| Crystal | Symmetry | System | observed | Functional | Computed E_gap [eV] |
|---|---|---|---|---|---|
| ε-FeSi | P213 | on the r2SCAN structure | band gap = 0.06 eV (ε, B20) | LAK | 0.00 |
| orpiment (As2S3) | P21/c, monoclinic | r2SCAN+rVV10 optimized structure | band gap = 2.5 eV (monoclinic) | an optimally tuned hybrid with spin-orbit coupling | 2.94 |
| NbS2Cl2 | C2/m, monoclinic | r2SCAN+rVV10 optimized structure | band gap = 1.89 eV (single crystal, 298 K, indirect, optical absorption) | LC-ωPBE | 7.47 |
| B1 ScN | - | - | band gap = 0.9 eV | HSE06 | 0.91 |